At the r2SCAN level, the Ga self-interstitial (Ga_i) in monoclinic InGaZnO4 (IGZO) (P2/m) (no cation disorder, net spin moment 1 μB in charge state +2 and 0 μB in charge state +1, charge state +1 being a metastable configuration) (remark: one charge is never the lowest (negative U); the same atoms are lower as another defect; such energies were too low in their lab check) shows a vertical photoionization energy for electron emission from charge state +1 of 0.68 eV and a vertical optical emission energy, defect to valence band, charge +1 before capture of 1.11 eV.

At the DD-r2SCAN level, F replacing O (F_O) in α-quartz silicon dioxide (P3221) (spin-polarized, total moment 0 μB at charge state +1 and 1 μB at charge state 0) (remark: one charge is never the lowest (negative U); such values missed their lab check) shows a vertical photoionization energy for electron emission from charge state 0 of 6.84 eV and a vertical optical emission energy, defect to valence band, charge 0 before capture of 3.74 eV.

At the DD-r2SCAN level, Mn replacing Hf (Mn_Hf) in baddeleyite-type hafnia (spin-polarized, total moment 5 μB at charge state +2 and 4 μB at charge state +1) (remark: the spin is unsure; the host also self-traps holes; such values missed their lab check) shows a vertical valence-band-to-defect transition energy, initial charge +2 of 1.91 eV.

According to HISS, Os on Zr's site in monoclinic ZrO2 (P21/c) (net spin 1 μB at charge -3 and 0 μB at charge -4, in a metastable form at charge -4) (remark: one charge is never the lowest (negative U); it has rearranged away from the named sites; such values missed their lab check) has a vertical photoionization energy for electron emission from charge state -4 of 0.96 eV.

At the HISS level, an In-vacancy complex (In_Si–v_Si) in Si (silicon) (spin-polarized, total moment 2 μB at charge state -1 and 1 μB at charge state -2) (remark: it has rearranged away from the named sites; the spin is unsure; such values missed their lab check) shows a vertical photoionization energy for electron emission from charge state -2 of 0.11 eV and a vertical optical emission energy, defect to valence band, charge -2 before capture of 1.31 eV.

At the HISS level, the C interstitial (C_i) in beta-gallium(III) oxide (C2/m) (net spin moment: 1 μB for charge +3, 0 μB for charge +2, metastable defect configuration for charge +2) (remark: one charge is never the lowest (negative U); a lower electronic state was found; such values missed their lab check) shows a vertical photoionization energy for electron emission from charge state +2 of 4.90 eV.

According to HISS, interstitial Au in alpha-Al2O3 (R-3c) (net spin 0 μB at charge +1 and 1 μB at charge 0, in a metastable form at charge 0) (remark: one charge is never the lowest (negative U); it has rearranged away from the named sites; such values missed their lab check) has a vertical photoionization energy for electron emission from charge state 0 of 3.63 eV and a vertical optical emission energy, defect to valence band, charge 0 before capture of 5.81 eV.

According to r2SCAN, Al replacing La (Al_La) in hexagonal lanthana (spin-polarized, total moment 1 μB at charge state +1 and 0 μB at charge state 0) (remark: the host also self-traps holes; such energies were too low in their lab check) has a vertical valence-band-to-defect transition energy, initial charge +1 of 0.99 eV.

According to HSE06, Rh replacing Si (Rh_Si) in beta-silicon nitride (net spin moment: 1 μB for charge -2, 0 μB for charge -3, metastable defect configuration for charge -2) (remark: one charge is never the lowest (negative U); the spin is unsure; a lower electronic state was found; such energies were too low in their lab check) has a vertical photoionization energy for electron emission from charge state -3 of 3.10 eV, a vertical optical emission energy, defect to valence band, charge -3 before capture of 2.67 eV and a vertical valence-band-to-defect transition energy, initial charge -2 of 5.72 eV.

At the DD-r2SCAN level, a Ge–H defect pair (Ge_Ga–H_i) in GaN (gallium(III) nitride) (net spin moment: 0 μB for charge +2, 1 μB for charge +1, metastable defect configuration for charge +2) (remark: one charge is never the lowest (negative U); the pair isn't bound at some charges; such values missed their lab check) shows a vertical photoionization energy for electron emission from charge state +1 of 2.59 eV and a vertical optical emission energy, defect to valence band, charge +1 before capture of 1.11 eV.

According to r2SCAN, W replacing Hf (W_Hf) in monoclinic HfZrO4 (HZO) (Pc) (spin-polarized, total moment 3 μB at charge state -1 and 2 μB at charge state -2) (remark: one charge is never the lowest (negative U); such energies were too low in their lab check) has a vertical photoionization energy for electron emission from charge state -2 of 1.49 eV.

At the HSE06 level, a vacancy of As in zinc-blende GaAs (F-43m) (net spin 1 μB at charge 0 and 0 μB at charge -1) (remark: one charge is never the lowest (negative U); such energies were too low in their lab check) shows a vertical photoionization energy for electron emission from charge state -1 of 1.13 eV and a vertical optical emission energy, defect to valence band, charge -1 before capture of 0.22 eV.

At the r2SCAN level, Ni on a lattice site (Ni_Ge) in Ge (germanium) (spin-polarized, total moment 1 μB at charge state -1 and 2 μB at charge state -2) (remark: the spin is unsure; such energies were too low in their lab check) shows a vertical photoionization energy for electron emission from charge state -2 of 0.12 eV, a vertical optical emission energy, defect to valence band, charge -2 before capture of 0.32 eV and a vertical valence-band-to-defect transition energy, initial charge -1 of 0.40 eV.